DFT results

[GGA-PBEsol] pinchite (Hg₅O₄Cl₂), N_O, 1/16 substitution: calculated widest gap near the Fermi level = 0.273 eV, calculated gap between filled and empty levels = 0.273 eV